Simulation summary

At the LDA level, a slab model of the (10-10) surface of Re$_{3}$Co (~9 Å thick, outermost Re replaced by Mo) shows a near-Fermi-level density of states (DOS, window half-width ≈ 0.2 eV) of 1.182 states/eV per atom.